Q: What does PBEsol on HSE06 geometries give for vanadium (V, which isn't a vacancy) on Si's site in α-quartz SiO2 in P3221 (charge -1, spin 1, about C2 symmetry, nucleus: O with 1 Si at 1.58 Å and 1 V at 1.86 Å, 1.86 Å from the atom with the most spin, mean of 4 alike)?
A: The ¹⁷O isotropic hyperfine coupling constant is 4.93 MHz, the anisotropic ¹⁷O hyperfine coupling constant b (A∥ = a + 2b) is 1.45 MHz, the quadrupolar coupling constant χ of oxygen-17 is -2.97 MHz and the net unpaired spin inside the atomic Voronoi polyhedron is 0.047 electrons.

Task: estimate the HSE06 hybrid DFT result for an As atom occupying an Al lattice site (AsAl) in α-aluminum oxide (charge -1, spin 1/2, about C3 symmetry, nucleus: O with 4 Al at 1.87 to 1.99 Å, 2.9 Å from the atom with the most spin, mean of 3 alike).
Answer: ¹⁷O isotropic hyperfine coupling constant -21.0 MHz, anisotropic ¹⁷O hyperfine coupling constant b (A∥ = a + 2b) -3.65 MHz, quadrupolar coupling constant χ of oxygen-17 2.27 MHz, nuclear quadrupole coupling asymmetry η 0.41, net unpaired spin inside the atomic Voronoi polyhedron 0.035 electrons and local s-channel spin population (PAW-sphere projection) 0.002 electrons

Task: estimate the PBEsol on HSE06 geometries result for Ti on Hf's site next to a vacancy of O in monoclinic HfO2 in P21/c (charge +1, spin 1/2, on the O site with 3 Hf at a mean 2.08 Å, about C1 symmetry, nucleus: O with 1 Ti at 2.12 Å and 3 Hf at 2.13 to 2.21 Å, 2.12 Å from the atom with the most spin).
Answer: ¹⁷O isotropic hyperfine coupling constant -3.93 MHz, anisotropic ¹⁷O hyperfine coupling constant b (A∥ = a + 2b) -2.63 MHz, quadrupolar coupling constant χ of oxygen-17 0.29 MHz and net unpaired spin inside the atomic Voronoi polyhedron 0.016 electrons

Q: What does DD-PBE0 on HSE06 geometries give for a Ge atom occupying a Hf lattice site (GeHf) in ordered Hf0.5Zr0.5O2 in Pc (polar orthorhombic phase, Hf and Zr in alternate (001) planes, charge -1, spin 1/2, about C1 symmetry, nucleus: O with 2 Zr at 2.12 to 2.19 Å, 1 Hf at 2.20 Å and 1 Ge at 2.31 Å, 2.31 Å from the atom with the most spin) (remark: this charge is never the stable one)?
A: The ¹⁷O isotropic hyperfine coupling constant is -75.0 MHz, the anisotropic ¹⁷O hyperfine coupling constant b (A∥ = a + 2b) is -13.0 MHz, the quadrupolar coupling constant χ of oxygen-17 is 1.07 MHz and the net unpaired spin inside the atomic Voronoi polyhedron is 0.091 electrons.

Task: estimate the DD-PBE0 on HSE06 geometries result for Pt on Ga's site in InGaZnO4 in P2/m (Ga and Zn ordered in rows, charge 0, spin 1/2, about Cs symmetry, nucleus: O with 2 Zn at 1.97 Å, 1 Ga at 2.02 Å and 1 Pt at 2.18 Å, 2.18 Å from the atom with the most spin).
Answer: ¹⁷O isotropic hyperfine coupling constant -104 MHz, anisotropic ¹⁷O hyperfine coupling constant b (A∥ = a + 2b) -38.3 MHz, quadrupolar coupling constant χ of oxygen-17 -4.38 MHz and net unpaired spin inside the atomic Voronoi polyhedron 0.230 electrons

Task: estimate the PBEsol on HSE06 geometries result for F on O's site next to a vacancy of Ga in beta-Ga2O3 in C2/m (charge 0, spin 1, on the Ga site with 4 O at a mean 1.84 Å and the O site with 3 Ga at a mean 1.91 Å, about C1 symmetry, nucleus: O with 3 Ga at 1.86 to 2.01 Å, 4.91 Å from the atom with the most spin).
Answer: ¹⁷O isotropic hyperfine coupling constant -16.4 MHz, anisotropic ¹⁷O hyperfine coupling constant b (A∥ = a + 2b) -34.2 MHz and net unpaired spin inside the atomic Voronoi polyhedron 0.437 electrons

Task: estimate the PBEsol on HSE06 geometries result for interstitial O in monoclinic ZrO2 in P21/c (charge -1, spin 1/2, about C1 symmetry, nucleus: O with 1 O at 2.04 Å and 3 Zr at 2.10 to 2.21 Å, 2.04 Å from the atom with the most spin) (remark: this charge is never the stable one).
Answer: ¹⁷O isotropic hyperfine coupling constant -35.2 MHz, anisotropic ¹⁷O hyperfine coupling constant b (A∥ = a + 2b) -61.1 MHz, quadrupolar coupling constant χ of oxygen-17 -3.98 MHz and net unpaired spin inside the atomic Voronoi polyhedron 0.381 electrons

Q: What does PBEsol on HSE06 geometries give for a Pt atom occupying a Zn lattice site (PtZn) in zincite (zinc oxide) (charge +1, spin 1/2, about Cs symmetry, nucleus: O with 3 Zn at 1.96 to 1.98 Å and 1 Pt at 2.21 Å, 2.21 Å from the atom with the most spin)?
A: The ¹⁷O isotropic hyperfine coupling constant is -101 MHz, the anisotropic ¹⁷O hyperfine coupling constant b (A∥ = a + 2b) is -33.2 MHz, the quadrupolar coupling constant χ of oxygen-17 is -4.40 MHz and the net unpaired spin inside the atomic Voronoi polyhedron is 0.215 electrons.

Task: estimate the PBEsol on HSE06 geometries result for an O monovacancy (VO) in hafnon (hafnium silicate) (charge -1, spin 1/2, about Cs symmetry, nucleus: O with 1 Si at 1.62 Å and 2 Hf at 2.10 to 2.24 Å, 2.24 Å from the atom with the most spin, mean of 2 alike) (remark: this charge is never the stable one).
Answer: ¹⁷O isotropic hyperfine coupling constant -10.8 MHz, anisotropic ¹⁷O hyperfine coupling constant b (A∥ = a + 2b) -3.62 MHz, quadrupolar coupling constant χ of oxygen-17 -2.72 MHz and net unpaired spin inside the atomic Voronoi polyhedron 0.039 electrons

Task: estimate the r2SCAN on HSE06 geometries result for Al on Ti's site in tetragonal SrTiO3 in I4/mcm (charge +1, spin 1, about C1 symmetry, nucleus: O with 2 Ti at 1.96 Å and 2 Sr at 2.62 to 2.71 Å, 2.71 Å from the atom with the most spin, mean of 2 alike) (remark: some of the distortion may be the host's own; in a test radical the isotropic part was over 25% off the all-electron value).
Answer: ¹⁷O isotropic hyperfine coupling constant -5.92 MHz and anisotropic ¹⁷O hyperfine coupling constant b (A∥ = a + 2b) -5.90 MHz